| Crystal | Symmetry | Functional | Remark | E_f [eV per atom] |
|---|---|---|---|---|
| GaAlBaPo4 | I222 | r²SCAN | - | -0.76 |
| ScTeH | P-6m2 | MS2 | - | -1.05 |
| In6TiHfSc4 | I4/mmm | TPSS | doubtful: it includes the strain energy of another functional's geometry | -0.37 |
| Sn4O2F2IBr | Cmm2 | SevenNet-l3i5+D3(BJ) (machine-learned potential) | - | -1.54 |